Calculated properties

Task: estimate the r2SCAN+U result for FeF$_{3}$ (P6/mmm).
Answer: calculated min. direct gap 3.78 eV

Q: What does DFT (r2SCAN) give for AgSnO(PO₄) (C2/c, no. 15)?
A: The m*$_{h}$,b is 3.2 m₀, the m* of holes at 11° from the normal to (001) is 6.1 m₀ and the effective mass of holes at 11° to the a-axis is 7.5 m₀.

Task: estimate the r2SCAN+rVV10 shifted to the HSE06 gap result for CuYTe$_{2}$ (P2/m).
Answer: calculated offset of the absorption onset above the band gap 0.63 eV, optical absorption edge at 10 μm⁻¹ (direct transitions only) 1.99 eV, direct contribution to the absorption coefficient at 589 nm 18 per μm and theoretical maximum power conversion efficiency of a 0.5 μm thick solar cell from direct absorption 13.4 %

Q: What does DFT (r2SCAN) give for Ba2EuB6O12 (R-3)?
A: The Bader volume averaged over Ba sites is 25.3 Å^3, the Bader volume averaged over Eu sites is 18.7 Å^3, the Bader volume averaged over B sites is 1.7 Å^3 and the Bader volume averaged over O sites is 16.5 Å^3.

Task: estimate the hybrid DFT (HSE06) result for Ca3Fe3SbSi2O14 (P321).
Answer: calculated band gap 4.1 eV

Task: estimate the hybrid DFT (HSE06) result for Sr5As2OS (P4/mmm).
Answer: calculated min. direct gap 1.80 eV and calculated fundamental gap including spin–orbit effects 1.72 eV

Task: estimate the r2SCAN+rVV10 shifted to the HSE06 gap result for C$_{16}$H$_{8}$N$_{6}$ (P2$_{1}$/c).
Answer: refractive index at 34° from [001] at a wavelength of 589 nm 1.61, index of refraction at 36° to the a-axis for a wavelength of 589 nm 2.09 and refractive index for 589 nm light polarised parallel to the b-axis 2.16

Task: estimate the DFT (r2SCAN) result for Fe$_{2}$B$_{7}$ (Pbam).
Answer: B–B nearest-neighbor distance 1.62 angstrom and nearest-neighbour Fe–B distance 1.93 angstrom

Q: What does DFT (r2SCAN) give for GaZnAuSc (F-43m)?
A: The n(Sc 3d) per atom summed over filled states is 2.1, the scandium 3d band centre (filled states only, Fermi level at zero) is -2.64 eV, the n(Au 5d) per atom summed over filled states is 9.6, the gold 5d band centre (filled states only, Fermi level at zero) is -5.42 eV, the n(Zn 3d) per atom summed over filled states is 10 and the zinc 3d band centre (filled states only, Fermi level at zero) is -7.87 eV.

Task: estimate the DFT (r2SCAN) result for Sc$_{5}$TeSe$_{5}$ (C2/m).
Answer: modulus of elasticity in shear 43.9 GPa, elastic modulus 109 GPa, Poisson's ratio 0.24, volumetric mass density 4.92 g/cm³, bulk modulus −V(∂P/∂V) 68.9 GPa and universal anisotropic index 0.73

Task: estimate the r2SCAN+rVV10 shifted to the HSE06 gap result for PbIBr$_{2}$ (C2/m).
Answer: calculated offset of the absorption onset above the band gap 0.35 eV, optical absorption edge at 10 μm⁻¹ (direct transitions only) 2.99 eV, direct contribution to the absorption coefficient at 589 nm 0.00 per μm and theoretical maximum power conversion efficiency of a 0.5 μm thick solar cell from direct absorption 5.3 %

Task: estimate the r2SCAN+rVV10 result for Cs3Sc3SnS8 (R-3m).
Answer: electron effective mass for density of states calculations 0.44 m₀, N$_{C}$ (300 K) 7.3e+18 cm^-3, gap to the next-higher conduction band 1.45 eV, valence-band hole effective mass 0.90 m₀, effective hole mass for density of states calculations 2.1 m₀ and effective valence band density of states (300 K) 7.4e+19 cm^-3